Computed values

With DFT-r2SCAN, we obtain for the Σ83 (119)[1-10] symmetric tilt grain boundary in rock-salt TiC (remark: a lower structure may exist) a distance from the centre of the largest interstitial void to the nearest atomic nucleus of 2.43 angstrom.
Calculations on the Σ89 (850)[001] symmetric tilt grain boundary in fcc Al with DFT-r2SCAN yield a distance from the centre of the largest interstitial void to the nearest atomic nucleus of 2.29 angstrom.
With DFT-r2SCAN, we obtain for the (013) twin boundary in monoclinic HfO2 (remark: a lower structure may exist; may depend on the cell's size) a distance from the centre of the largest interstitial void to the nearest atomic nucleus of 2.33 angstrom.
With DFT-r2SCAN, we obtain for the Σ7 (321)[-111] symmetric tilt grain boundary in bcc Ta a distance from the centre of the largest interstitial void to the nearest atomic nucleus of 2.05 angstrom.
With DFT-r2SCAN, we obtain for the Σ9 (771)/(-5-57)[1-10] asymmetric tilt grain boundary in diamond-cubic C (remark: a lower structure may exist) a distance from the centre of the largest interstitial void to the nearest atomic nucleus of 1.85 angstrom.
With DFT-r2SCAN, we obtain for the Σ37 (610)[001] symmetric tilt grain boundary in CsCl-type RuAl a distance from the centre of the largest interstitial void to the nearest atomic nucleus of 2.19 angstrom.
With DFT-r2SCAN, we obtain for the Σ97 (940)[001] symmetric tilt grain boundary in fcc Cu a distance from the centre of the largest interstitial void to the nearest atomic nucleus of 2.02 angstrom.
With DFT-r2SCAN, we obtain for MoSi2 (C11b), (114)[1-10] symmetric tilt grain boundary a distance from the centre of the largest interstitial void to the nearest atomic nucleus of 2.00 angstrom.
With DFT-r2SCAN, we obtain for the Σ83 (992)[1-10] symmetric tilt grain boundary in bcc W a distance from the centre of the largest interstitial void to the nearest atomic nucleus of 2.13 angstrom.
With DFT-r2SCAN, we obtain for the CsCl-type RhAl Σ19 (532)[-111] symmetric tilt grain boundary a distance from the centre of the largest interstitial void to the nearest atomic nucleus of 2.10 angstrom.
Calculations on the Σ7 (21-30) twin boundary in WC-type WC with DFT-r2SCAN yield a distance from the centre of the largest interstitial void to the nearest atomic nucleus of 1.88 angstrom.
Calculations on the 95° (-1 -1 0)/(-1 0 1) asymmetric grain boundary in FeB-type TiSi with DFT-r2SCAN (remark: may depend on the cell's size) yield a largest interstitial site radius, center to nearest nucleus of 2.22 angstrom.
With DFT-r2SCAN, we obtain for the Σ3 (110)/(114)[1-10] asymmetric tilt grain boundary in rock-salt TaC a distance from the centre of the largest interstitial void to the nearest atomic nucleus of 1.95 angstrom.
With DFT-r2SCAN, we obtain for the (201) symmetric tilt boundary about the [010] axis in rutile-phase SnO2 (remark: may depend on the cell's size) a distance from the centre of the largest interstitial void to the nearest atomic nucleus of 2.14 angstrom.
Calculations on the Σ7 (21-30)[0001] symmetric tilt grain boundary in hcp Zr with DFT-r2SCAN (remark: r2SCAN puts another bulk phase lower; a lower structure may exist; may depend on the cell's size) yield a distance from the centre of the largest interstitial void to the nearest atomic nucleus of 2.27 angstrom.
With DFT-r2SCAN, we obtain for the Σ19 (532)[-111] symmetric tilt grain boundary in rock-salt TiN a distance from the centre of the largest interstitial void to the nearest atomic nucleus of 1.99 angstrom.
With DFT-r2SCAN, we obtain for the symmetrical tilt grain boundary (30-34)[1-210] in hcp rhenium (remark: may depend on the cell's size) a distance from the centre of the largest interstitial void to the nearest atomic nucleus of 2.05 angstrom.
With DFT-r2SCAN, we obtain for the BCC Mo asymmetric tilt GB (Σ3, GB planes (774)/(558), tilt axis [1-10]) a distance from the centre of the largest interstitial void to the nearest atomic nucleus of 2.13 angstrom.
Calculations on the Σ9 (110) twist grain boundary in fcc Rh with DFT-r2SCAN yield a distance from the centre of the largest interstitial void to the nearest atomic nucleus of 2.11 angstrom.
Calculations on the (30-35) twin grain boundary in WC-structure MoP with DFT-r2SCAN yield a distance from the centre of the largest interstitial void to the nearest atomic nucleus of 2.15 angstrom.
Calculations on the Σ59 (3 3 10)[1-10] symmetric tilt grain boundary in bcc Nb with DFT-r2SCAN (remark: may depend on the cell's size) yield a distance from the centre of the largest interstitial void to the nearest atomic nucleus of 2.07 angstrom.
Calculations on the (110) twin boundary in TiSi2 with the C54 structure (axes ordered a < b < c) with DFT-r2SCAN (remark: a lower structure may exist) yield a distance from the centre of the largest interstitial void to the nearest atomic nucleus of 2.33 angstrom.
With DFT-r2SCAN, we obtain for the Σ15 (5-12)[11-2] symmetric tilt grain boundary in fcc Ir a distance from the centre of the largest interstitial void to the nearest atomic nucleus of 2.24 angstrom.
Calculations on the Σ3 (112)[1-10] symmetric tilt grain boundary in diamond-cubic Si with DFT-r2SCAN (remark: a lower structure may exist) yield a distance from the centre of the largest interstitial void to the nearest atomic nucleus of 3.09 angstrom.